[hybrid DFT (HSE06)] Ta3C2Si (P63/mmc): formation energy = -0.64 eV per atom
[r2SCAN+D3(BJ)-ATM] La2Sr3O6 (I4/mmm) (remark: doubtful: it includes the strain energy of another functional's geometry): formation energy = -3.03 eV per atom
[TM] AgFr2SbBr2Cl4 (I4/mmm): formation energy = -1.35 eV per atom
[DFT (LDA)] CdAg2GeSe2Te2 (C2): formation energy = -0.15 eV per atom